First-principles data

SevenNet-0+D3(BJ) (machine-learned potential) run on Ga6NP2As3 in Pm, C substituting for N, 1 in 4 finished: substitution energy E_sub = 1.58 eV
r²SCAN+rVV10 run on tetragonal ThSiSe in I4/mmm, No. 139, In-for-Si substitution, 1 out of 10 (remark: doubtful) finished: substitution energy E_sub = 0.45 eV
BEEF-vdW run on orthorhombic LaTa2N4 in Cmcm, No. 63, Lu-for-La substitution, 1 out of 6 (remark: doubtful: it includes the strain energy of another functional's geometry) finished: substitution energy E_sub = -0.08 eV
GGA-PBEsol run on PtAl8 in I4/mmm, Ir substituting for Pt, 1 in 8 finished: substitution energy E_sub = 0.18 eV
optB86b-vdW run on tetragonal W2IrCo in P4/mmm, No. 123, Cu-for-Co substitution, 1 out of 8 (remark: doubtful: it includes the strain energy of another functional's geometry) finished: substitution energy E_sub = 0.81 eV
HSE run on rhombohedral Ba2LaRuO6 in R-3, No. 148, Pt-for-Ru substitution, 1 out of 4 (remark: not the ground state; doubtful: it includes the strain energy of another functional's geometry) finished: substitution energy E_sub = 2.72 eV
HSE06+D3(BJ) run on trigonal TaW3S5Se3 in P3m1, No. 156, Mo-for-W substitution (site 1 of 3), 1 out of 9 finished: substitution energy E_sub = -0.20 eV
r²SCAN+SOC run on monoclinic Ga2AlAs3 in C2, No. 5, Ge-for-As substitution (site 2 of 3), 1 out of 24 (remark: doubtful: it includes the strain energy of another functional's geometry) finished: substitution energy E_sub = 1.57 eV
HSE run on tetragonal ordered Mg0.5Hg0.5S in I-42d, No. 122, As-for-S substitution, 1 out of 16 (remark: doubtful) finished: substitution energy E_sub = 2.62 eV
HSE run on La5Si3O in Fmmm, S substituting for O, 1 in 4 finished: substitution energy E_sub = 2.88 eV
TM run on tetragonal YAu2Si2 in I4/mmm, No. 139, Al-for-Si substitution, 1 out of 10 (remark: doubtful: it includes the strain energy of another functional's geometry) finished: substitution energy E_sub = -0.02 eV
r²SCAN run on δ′-NbN in P6_3/mmc, No. 194, Cu-for-Nb substitution, 1 out of 18 finished: substitution energy E_sub = 3.60 eV
MACE-MPA-0 (machine-learned potential) run on Ba4PdCuZn2 in P-6m2, Li substituting for Zn (next to 3 Pd), 1 in 8 finished: substitution energy E_sub = 0.44 eV
GGA-PBEsol run on ZrV2Te6, P substituting for Te (next to 2 V and 1 Zr) in a sheet, 1 in 18 finished: substitution energy E_sub = 0.48 eV
rVV10 run on rhombohedral SnSb2Te4 in R-3m, No. 166, Pt-for-Sn substitution, 1 out of 4 (remark: doubtful) finished: substitution energy E_sub = 1.16 eV
r²SCAN run on Sr2ZnO3 in Pnma, Br substituting for O (site 1 of 3), 1 in 24 finished: substitution energy E_sub = 4.41 eV
r²SCAN run on orthorhombic InGa2AlAs4 in Amm2, No. 38, Be-for-Al substitution, 1 out of 4 finished: substitution energy E_sub = 1.27 eV
SevenNet-0 (machine-learned potential) run on rhombohedral ordered Ga0.75Al0.25N in R3m, No. 160, S-for-N substitution (site 4 of 4), 1 out of 16 finished: substitution energy E_sub = 1.96 eV
SevenNet-l3i5 (machine-learned potential) run on LiNbO3-type ZnGeO3 in R3c, No. 161, B-for-Ge substitution, 1 out of 8 finished: substitution energy E_sub = 0.05 eV
GGA-PBEsol run on triclinic ordered InAs0.25Sb0.75 in P-1, No. 2, S-for-As substitution, 1 out of 4 finished: substitution energy E_sub = -0.94 eV
r²SCAN run on monoclinic Al3P2As in P2_1, No. 4, Sn-for-P substitution (site 2 of 2), 1 out of 16 (remark: doubtful) finished: substitution energy E_sub = 3.19 eV
r²SCAN+SOC run on TaWSi in Pnma, Mo substituting for Ta, 1 in 8 finished: substitution energy E_sub = 0.85 eV
LDA run on tetragonal ordered Mg0.5Zn0.5O in I-42d, No. 122, Ga-for-Zn substitution, biaxial ε_∥ = +0.75% on (001), doping level 1/8 (remark: doubtful: it includes the strain energy of another functional's geometry) finished: substitution energy E_sub = 0.15 eV
LDA run on rhombohedral RbYIn2Cl6 in R3, No. 146, Br-for-Cl substitution (site 2 of 2), 1 out of 24 (remark: doubtful: it includes the strain energy of another functional's geometry) finished: substitution energy E_sub = 0.34 eV